Q: What does DFT (PBEsol) give for Cu replacing W at a ⟨100⟩ dislocation of edge character in W in Im-3m, No. 229 (⟨100⟩(011) slip system, dislocation line along ⟨011⟩, one defect every 8.9 Å along the dislocation)?
A: The nearest-neighbor distance of Cu in the bulk is 2.73 Å and the q_Löwdin(Cu), bulk is 0.65 e.